Formula  System  Functional  Remark  Result
β-Ga$_{2}$O$_{3}$  $\mathrm{Ca_{Ga}}$-$\mathrm{Va_{O}}$, charge +2, spin 1/2, on the Ga site with 4 O at a mean 1.84 Å and the O site with 3 Ga at a mean 1.91 Å, about C1 symmetry, nucleus: Ca with 5 O at 2.10 to 2.71 Å, part of the defect, 2.34 Å from the atom with the most spin  r²SCAN on HSE06 geometries  -  ⁴³Ca quadrupolar coupling constant C$_{Q}$ 3.59 MHz; atomic spin population (Voronoi partitioning) -0.004 electrons
amorphous In-Ga-Zn oxide (In:Ga:Zn = 1:2:1)  O atom (neighbours Ga at 1.81 Å (which has 4 O), Zn at 1.83 Å (3 O), Zn at 1.96 Å (4 O); 2.87 Å from the defect) at an O vacancy (charge +2; the missing O was bonded to 1 In, 1 Ga and 1 Zn; nearest metals Zn at 2.4 Å, Ga at 2.8 Å, In at 2.9 Å, Ga at 3.1 Å and Ga at 3.2 Å)  r²SCAN with a full core hole  such values missed their lab check; a learned potential made the glass  ΔE$_{onset}$ (O K-edge XAS, relative to the same atom without the defect) -0.13 eV; O K-edge XAS centroid shift vs. the same atom in the defect-free structure -0.15 eV